{"formula": "Ti2CuAl", "sg": "Cmmm", "xc": "vdW-DF2", "density of states within about 0.4 eV of the Fermi level [states/eV per atom]": 0.989}
{"formula": "Cd3Zn3S4Se2", "sg": "P3m1", "case": "neutral Se vacancy (next to 3 Cd and 1 Zn), 36-atom cell, from the pure elements", "xc": "MACE-MPA-0 (machine-learned potential)", "formation energy [eV]": 2.02}
{"formula": "TiNbAlC", "sg": "P-6m2", "xc": "DFT (PBE)", "computed band gap [eV]": 0.00}
{"formula": "B20 MnSi (0 0 1)", "case": "8.9 Å film", "xc": "DFT (PBEsol)", "mean distance to the nearest neighbour [Å]": 2.310, "distance between the film's outermost nuclei [Å]": 7.541, "shortest distance between two atoms [Å]": 2.273}
{"formula": "LuF3", "sg": "P-3m1", "case": "(11-20) surface, 3.9 Å film", "xc": "WC", "computed band gap [eV]": 7.10}
{"formula": "In₂CS (11-20)", "sg": "R3m", "case": "7.7 Å film", "xc": "DFT (PBE)", "electron affinity [eV]": 4.37}
{"formula": "Cd₄S₃Se", "sg": "P3m1", "case": "V_{Se}⁰, 32-atom cell, from the pure elements", "xc": "r2SCAN meta-GGA", "formation energy [eV]": 2.98}
{"formula": "GaAl₂P₂As (0 1 0)", "sg": "Imm2", "case": "11.8 Å film", "xc": "DFT (PBEsol)", "electron affinity [eV]": 4.34}
{"formula": "Pd₄Te₇S", "sg": "R3", "xc": "PET-OMat-S (machine-learned potential)", "remark": "doubtful: the cell and its end members may not have kept one structure", "energy of mixing from PdTe2 and PdS2 in the Pa-3 structure [meV/atom]": 25.16}
{"formula": "Nb₂W₃Mo₂", "sg": "C2/m", "xc": "PET-OMat-S (machine-learned potential)", "bulk modulus [GPa]": 246}
{"formula": "Cs₂GeCl₆ (1 1 1)", "sg": "Fm-3m", "case": "22.8 Å film", "xc": "DFT-LDA", "computed band gap [eV]": 1.94}
{"formula": "antifluorite Li2S", "sg": "Fm-3m", "case": "Cl substituting for S, 5% Cl", "xc": "revTPSS", "remark": "doubtful", "net spin moment of the cell [μB]": 0.001, "largest spin moment on one atom [μB]": 0.000}
{"formula": "NbW₂", "sg": "Fmmm", "xc": "SevenNet-0 (machine-learned potential)", "volume [Å³/atom]": 16.8}
{"formula": "InGaSe₂", "sg": "R3m", "case": "free-standing 2D crystal, 4 layers", "xc": "HSE06@PBE", "computed smallest direct gap [eV]": 1.250}
{"formula": "TiHfCN", "sg": "R-3m", "case": "neutral C interstitial, 32-atom cell, from the pure elements", "xc": "r2SCAN meta-GGA", "remark": "doubtful: it includes the strain energy of another functional's geometry", "formation energy [eV]": 5.28}
{"formula": "MnCuInAl", "sg": "P4mm", "xc": "SevenNet-0 (machine-learned potential)", "volume [Å³/atom]": 15.1}